DFT results

Crystal  Symmetry  Method  Remark  Total magnetic moment per atom [μB per atom]
Mg7Zn2As2Te6  P-4m2  r2SCAN+rVV10  -  0.00
GaMn$_2$Nb  Cmcm, #63  DFT-r2SCAN  -  0.00
AuCs$_4$Cu$_3$S$_{12}$Si$_4$  C2, #5  r2SCAN+rVV10  -  0.00
Tl11AgSr12Br24Cl12  Cm  r2SCAN+rVV10  -  0.00
Li$_5$Se$_{49}$Ta$_{24}$  P3m1, #156  r2SCAN+rVV10  the magnetic order is undecided  0.08
Ba$_3$Ir$_2$O$_9$  R-3c, #167  r2SCAN+rVV10  -  0.00
Bi$_5$O$_5$Y$_9$  P4/n, #85  r2SCAN+rVV10  -  0.00
AsLiMoO$_6$  Pna2$_1$, #33  r2SCAN+rVV10  -  0.00
In$_2$RbTe$_4$  Cmce, #64  r2SCAN+rVV10  -  0.00
La$_2$RuSc$_3$Sn$_2$  P4/mmm, #123  DFT-r2SCAN  the magnetic order is undecided  0.18
Hf$_2$Re  Cmcm, #63  DFT-r2SCAN  -  0.00
O$_7$Sn$_3$Zn  P2/m, #10  DFT-HSE06  -  0.00
Be2SiCN4  Pc  DFT-HSE06  -  0.00
LuO$_4$Tm  P-1, #2  r2SCAN+rVV10  4f moments left out  0.00
InLaSb  P4/nmm, #129  DFT-PBEsol  -  0.00
As$_4$Au$_2$TbY$_3$  P6$_3$/mmc, #194  DFT-r2SCAN  4f moments left out  0.00
Co$_4$Ni$_{15}$OsPt$_{20}$  I4/m, #87  DFT-PBEsol  -  0.58
Bi3SbS6  Pm  DFT-r2SCAN  -  0.00
LaCeN3  Cmcm  DFT-r2SCAN  -  0.00
AsGaO$_6$Ti  P321, #150  DFT-HSE06  -  0.00
Pt$_2$ScZr$_2$  I4/mmm, #139  DFT-r2SCAN  -  0.00
Cs2AuH2  P4/mnc  r2SCAN+rVV10  the magnetic order is undecided  0.08
AlCuMg$_2$Se$_4$  I-42m, #121  r2SCANh  -  0.00
CaNi$_4$O$_8$  R-3m, #166  r2SCAN+U+rVV10  -  0.00